Computed values

DFT-LDA run on tetragonal (P42/nmc) Hf0.5Zr0.5O2 doped with 3.12 at.% C (cation basis), stress-free, one quasi-random Zr16Hf15CO64 cell (remark: not checked against measurements; the tetragonal cell is distorted, and is tetragonal only on average) finished: shortest edge of the pseudocubic cell = 5.025 Å, middle edge of the pseudocubic cell = 5.031 Å, longest edge of the pseudocubic cell = 5.105 Å
HSE06 hybrid DFT run on t-phase (P42/nmc) Hf0.75Zr0.25O2 with an uncompensated O-vacancy concentration of 4.69% of O sites, stress-free, one quasi-random Hf24Zr8O61 cell (remark: not checked against measurements) finished: shortest edge of the pseudocubic cell = 5.052 Å, middle edge of the pseudocubic cell = 5.058 Å, longest edge of the pseudocubic cell = 5.173 Å
r2SCAN+rVV10 run on tetragonal (P42/nmc) ZrO2 with uncompensated vacancies on 1.56% of the O sites, clamped to the polar phase's (111) plane at +2% biaxial strain, in its own lowest orientation, Zr32O63 cell (remark: not checked against measurements) finished: shortest edge of the pseudocubic cell = 5.113 Å, middle edge of the pseudocubic cell = 5.114 Å, longest edge of the pseudocubic cell = 5.242 Å
DFT (PBEsol) run on polar orthorhombic (Pca21) Hf0.5Zr0.5O2 with Sc on 6.25% of the cation sites and compensating vacancies on 1.56% of the O sites, clamped to the polar phase's (001) plane at +3% biaxial strain, in its own lowest orientation, one quasi-random Hf15Zr15Sc2O63 cell (remark: not checked against measurements) finished: shortest edge of the pseudocubic cell = 4.942 Å, middle edge of the pseudocubic cell = 5.185 Å, longest edge of the pseudocubic cell = 5.390 Å
DFT-LDA run on monoclinic (P21/c) Hf0.5Zr0.5O2 with Ca on 6.25% of the cation sites and W on 6.25% of the cation sites, stress-free, one quasi-random Hf14Zr14Ca2W2O64 cell (remark: not checked against measurements) finished: shortest edge of the pseudocubic cell = 5.074 Å, middle edge of the pseudocubic cell = 5.166 Å, longest edge of the pseudocubic cell = 5.221 Å
DFT (PBEsol) run on Mg-doped tetragonal (P42/nmc) HfO2 with Mg on 6.25% of cation sites and compensating vacancies on 3.12% of O sites, clamped to the polar phase's (111) plane at +2% biaxial strain, in its own lowest orientation, one quasi-random Hf30Mg2O62 cell (remark: not checked against measurements; the tetragonal cell is distorted, and is tetragonal only on average) finished: shortest edge of the pseudocubic cell = 5.075 Å, middle edge of the pseudocubic cell = 5.082 Å, longest edge of the pseudocubic cell = 5.164 Å
DFT (PBEsol) run on Al-doped monoclinic Hf0.5Zr0.5O2 (P21/c) with 6.25% of cation sites doped, charge-compensating O vacancies on 1.56% of O sites and uncompensated O vacancies on a further 1.56%, stress-free, one quasi-random Hf15Zr15Al2O62 cell (remark: not checked against measurements) finished: shortest edge of the pseudocubic cell = 5.098 Å, middle edge of the pseudocubic cell = 5.157 Å, longest edge of the pseudocubic cell = 5.268 Å
r2SCAN+rVV10 run on HfO2 with the monoclinic P21/c structure, Pb acceptors on 6.25% of the cation sublattice, O-site vacancies (3.12%) providing charge compensation, stress-free, one quasi-random Hf30Pb2O62 cell (remark: not checked against measurements) finished: shortest edge of the pseudocubic cell = 5.097 Å, middle edge of the pseudocubic cell = 5.176 Å, longest edge of the pseudocubic cell = 5.302 Å
DFT-LDA run on HfO2:Ce (Pca2₁, Ce on 6.25% of cation sites), clamped to the polar phase's (001) plane at -2% biaxial strain, in its own lowest orientation, one quasi-random Hf30Ce2O64 cell (remark: not checked against measurements) finished: shortest edge of the pseudocubic cell = 4.906 Å, middle edge of the pseudocubic cell = 5.096 Å, longest edge of the pseudocubic cell = 5.221 Å
DFT-LDA run on tetragonal (P42/nmc) ZrO2 with Zn on 9.38% of the cation sites and compensating vacancies on 4.69% of the O sites, stress-free, one quasi-random Zr29Zn3O61 cell (remark: not checked against measurements; the tetragonal cell is distorted, and is tetragonal only on average) finished: shortest edge of the pseudocubic cell = 5.045 Å, middle edge of the pseudocubic cell = 5.061 Å, longest edge of the pseudocubic cell = 5.079 Å
DFT-LDA run on Zn-doped tetragonal (P42/nmc) Hf0.5Zr0.5O2 with Zn on 3.12% of cation sites and compensating vacancies on 1.56% of O sites, clamped to the polar phase's (001) plane at -2% biaxial strain, in its own lowest orientation, one quasi-random Zr16Hf15ZnO63 cell (remark: not checked against measurements) finished: shortest edge of the pseudocubic cell = 4.895 Å, middle edge of the pseudocubic cell = 5.086 Å, longest edge of the pseudocubic cell = 5.119 Å
r2SCAN meta-GGA run on tetragonal (P42/nmc) HfO2 with La on 6.25% of the cation sites and compensating vacancies on 1.56% of the O sites, clamped to the polar phase's (111) plane at -3% biaxial strain, in its own lowest orientation, one quasi-random Hf30La2O63 cell (remark: not checked against measurements; the tetragonal cell is distorted, and is tetragonal only on average) finished: shortest edge of the pseudocubic cell = 5.091 Å, middle edge of the pseudocubic cell = 5.120 Å, longest edge of the pseudocubic cell = 5.164 Å
DFT-LDA run on HfO2 with the monoclinic P21/c structure, Ca acceptors on 3.12% of the cation sublattice, O-site vacancies (1.56%) providing charge compensation, clamped to the polar phase's (001) plane at -1% biaxial strain, in its own lowest orientation, one quasi-random Hf31CaO63 cell (remark: not checked against measurements) finished: shortest edge of the pseudocubic cell = 4.931 Å, middle edge of the pseudocubic cell = 5.133 Å, longest edge of the pseudocubic cell = 5.268 Å
r2SCAN+rVV10 run on monoclinic (P21/c) HfO2 with Sm on 18.8% of the cation sites and compensating vacancies on 4.69% of the O sites, stress-free, one quasi-random Hf26Sm6O61 cell (remark: not checked against measurements) finished: shortest edge of the pseudocubic cell = 5.198 Å, middle edge of the pseudocubic cell = 5.214 Å, longest edge of the pseudocubic cell = 5.333 Å
r2SCAN meta-GGA run on polar orthorhombic (Pca21) HfO2 with Mg on 3.12% of the cation sites and compensating vacancies on 1.56% of the O sites, clamped to the polar phase's (001) plane at -1% biaxial strain, in its own lowest orientation, one quasi-random Hf31MgO63 cell (remark: not checked against measurements) finished: shortest edge of the pseudocubic cell = 4.977 Å, middle edge of the pseudocubic cell = 5.101 Å, longest edge of the pseudocubic cell = 5.187 Å
r2SCAN+rVV10 run on HfO2, tetragonal, S.G. P42/nmc, cation sites 6.25% Gd and 6.25% Ta, stress-free, one quasi-random Hf28Gd2Ta2O64 cell (remark: not checked against measurements; the tetragonal cell is distorted, and is tetragonal only on average) finished: shortest edge of the pseudocubic cell = 5.076 Å, middle edge of the pseudocubic cell = 5.077 Å, longest edge of the pseudocubic cell = 5.194 Å